Nb1 O4 Y1 (001) surface (P2/c, No. 13), 7.9 Å film
functional: PBEsol
average nearest-neighbour interatomic distance: 1.933 Å
slab thickness d between the centres of the outermost atoms: 7.203 Å
minimum distance between any two atoms: 1.832 Å

rocksalt TiN (001) surface, 12.7 Å film
functional: PW91
remark: doubtful: it includes the strain energy of another functional's geometry
specific surface energy: 1.2 J m⁻²

Al3As2Sb (Imm2)
functional: PW91
effective mass of electrons: 0.34 m₀

Al12 Nb1 Ta2 Ti1 (Pmmm, No. 47), neutral antisite tantalum on the aluminum sublattice (site 2 of 6), 32-atom cell, from the pure elements
functional: r2SCAN
formation energy: 1.0 eV

Bi1 Sb1 Se1 Te2 (C2/m, No. 12), nanosheet, 1 layer
functional: HSE06@PBE
calculated band gap E$_{g}$: 1.2 eV

Ge1 S2 Sb2 Te2 (R3m, No. 160), nanosheet, 1 layer
functional: LDA
calculated minimum direct energy gap: 1.017 eV

Co4 Nb1 Ti1 (F$\bar{4}$3m, No. 216), neutral antisite titanium on the niobium sublattice, 24-atom cell, from the pure elements
functional: PBEsol
formation energy: -0.4 eV

K2 Nb1 O6 Sb1 (Pmm2, No. 25), neutral potassium vacancy, 40-atom cell
functional: r2SCAN
remark: doubtful: the moment doesn't fit the electron count, so bands are partly filled on this k-mesh
cell spin magnetic moment: 0.697 Bohr magnetons
largest single-site spin moment (m$_{max}$): 0.051 Bohr magnetons